Simulation summary

compound, space group, system, functional, result
ScIn2VO6, R3, -, r2SCAN+U, isochoric specific heat at 298 K 0.464 J/(g K)
HgO (mercury monoxide), P3221, T = 300 K, r2SCAN+rVV10, lattice thermal conductivity 1.9 W/(m K); isotopically pure lattice thermal conductivity 1.9 W/(m K); lattice thermal conductivity in 100 nm grains 1.7 W/(m K); lattice thermal diffusivity 0.86 mm²/s; isochoric heat capacity 2.22 MJ/(m³ K); heat capacity weighted anharmonic linewidth percent of frequency 2.7